Within hybrid DFT (HSE06), the point defect $\mathrm{N_{S}}$ in NaS$_{2}$ [I$\bar{4}$2d, no. 122] (16e site (0.12, 0.65, 0.65)) is found to have a transition level above valence band (+1/0) of 0.68 eV, a transition level below conduction band (+1/0) of 2.41 eV, a transition level above valence band (0/-1) of 2.10 eV and a transition level below conduction band (0/-1) of 0.99 eV. Within hybrid DFT (HSE06), the (331) surface of Rb2SiF6 [Fm-3m] (ending in 2 F over Rb, from the bulk band edges) is found to have an ionization energy of 9.87 eV. The point defect $\mathrm{Ru_{Y}}$ in NaYRuH$_{6}$ [F$\bar{4}$3m, no. 216] was studied in r2SCAN with HSE06 band edges (remark: further charges may be stable), where its unpaired electrons (charge +1) equals 2, its unpaired electrons (charge 0) equals 1, its unpaired electrons (charge -1) equals 0.00 and its unpaired electrons (charge -2) equals 1. Within r2SCAN+rVV10, Sb2F13 [P-1] is found to have a net spin moment (with spin-orbit coupling) of 1.00 μB per formula unit. Within r2SCAN+rVV10, Nb$_{2}$Se [P4/nmm, no. 129] is found to have an exfoliation energy of 33.6 meV/Å², an exfoliation energy of 64 meV/atom, a layer states at Fermi level of 0.73 per eV per atom, a layer work function of 4.03 eV and a layer thickness between outermost nuclei of 7.19 Å. Within r2SCAN+U, a random alloy of Sr2V0.467Ir0.533O4 [I4/mmm] (remark: One of its two starts of the spins gave no result, and may have been far lower, so its energies are only upper limits) is found to have a mixing energy of -18.8 meV/atom, an interaction parameter of -0.530 eV per shared site, a net spin moment of 0.03 μB/atom, a density of 6.44 g/cm³ and a volume above Vegard's law of -1.0 %. the (101) TmNiGa surface [Pnma, no. 62] (top layer TmNi, then Tm) was studied in DFT (r2SCAN), where its surface energy equals 1.28 J/m². Within DFT (r2SCAN), the (001) Gd$_{3}$Y$_{13}$O$_{24}$ surface [C2, no. 5] (top layer O, then YO, from the bulk band edges) is found to have an ionization energy of 5.18 eV. Cl on O's site in Y2WO6 [P212121] (site 4a at 0.18 0.64 0.82) was studied in r2SCAN with HSE06 band edges, where its emission width at 300 K (hole capture at charge 0) equals 0.68 eV. Within r2SCAN+rVV10 with HSE06 band edges, the point defect $\mathrm{As_{S}}$ in CsDyS$_{4}$ [P4/nbm, no. 125] (remark: 4f levels left out) is found to have a transition level above valence band (0/-1) of 0.61 eV and a transition level below conduction band (0/-1) of 1.39 eV. The (210) facet of halite (NaCl) (top layer a half-occupied layer of NaCl, then NaCl) was studied in DFT (r2SCAN), where its filled surface states above valence top equals 0.21 eV, its empty surface states below conduction bottom equals 0.14 eV and its tensile surface stress averaged over directions equals 0.3 N/m. The point defect $\mathrm{Rb_{i}}$ in RbCdCl$_{3}$ [Pnma, no. 62] was studied in r2SCAN+rVV10 with HSE06 band edges (remark: further charges may be stable), where its zero phonon line (hole capture at charge 0) equals 4.05 eV, its relaxation energy (hole capture at charge 0) equals 0.96 eV, its emission peak if radiative (hole capture at charge 0) equals 3.09 eV and its emission width at 300 K (hole capture at charge 0) equals 0.55 eV.